DFT results

intermetallic In₃LaY₂Ga₃ (Amm2) / r²SCAN / atomic volume 23.9 Å3/atom
La₂Ni₃AuAs₄ (lanthanum nickel gold arsenide) (P-4m2), neutral V_La center, 30-atom simulation cell, with respect to the elemental phases / HSE06 (remark: doubtful: it includes the strain energy of another functional's geometry) / energy of formation 4.89 eV
Sn3GeSi10 (R3m), neutral Si vacancy (site 7 of 10), 42-atom cell / r²SCAN / max. displacement of host atoms 2.132 Å
Fr₂Na₃Br₅ (francium sodium bromide) (C2/m) / PBEsol / theoretical smallest direct gap 3.693 eV
ZrCo₂P₂ (zirconium cobalt phosphide) (P-3m1), (11-20) facet, 5.4 Å thick / PBEsol / surface energy per unit area 2.15 J/m2
Hf₃AlN (hafnium aluminum nitride) (Cmcm), Ca_Hf center (14-fold site), 16.7% Ca substitution / r²SCAN / mean density of states in a window of roughly ±0.4 eV centred on E_F 0.497 states/eV per atom
Nb₅Te₄ (niobium telluride) (I4/m), Al_Nb center (7-fold site), 20% Al substitution / optB88-vdW / mean density of states in a window of roughly ±0.4 eV centred on E_F 0.552 states/eV per atom
intermetallic Ru₅Rh (010) (Cm), 5.4 Å thick / PBEsol / mean density of states in a window of roughly ±0.2 eV centred on E_F 1.506 states/eV per atom
disilicon carbide (100) (I-4m2), 8.1 Å thick / r²SCAN+rVV10 (remark: doubtful) / E_vac − E_F 4.70 eV
intermetallic Zr₃Pd₂In (P4/mmm), neutral Pd_In center, periodic cell with 24 atoms / r²SCAN+SOC / mean density of states in a window of roughly ±0.4 eV centred on E_F 0.977 states/eV per atom
LaZrNi8B2 (P6/mmm), neutral La-on-Ni antisite (6-fold site), 36-atom cell, from the pure elements / rev-vdW-DF2 (remark: doubtful: it includes the strain energy of another functional's geometry) / energy of formation 1.62 eV
intermetallic Ti₆Rh₇Al₁₆ (Fm-3m) / HSE06 / mean density of states in a window of roughly ±0.4 eV centred on E_F 0.418 states/eV per atom
intermetallic Pd₄CuSn (010) (C2/m), 17.2 Å thick / AM05 / E_vac − E_F 4.34 eV
TlNa₂SbI₆ (R3), Ag_Na center (site 1 of 2), 1 of 8 replaced / r²SCAN / ΔE_sub 2.45 eV
Tl₂MgSiSe₄ (100) (I-42m), 7.9 Å thick / PBEsol / surface energy per unit area 0.19 J/m2
Hf₂ZnC (hafnium zinc carbide) (P6₃/mmc) / r²SCAN / heat of formation -0.64 eV atom⁻¹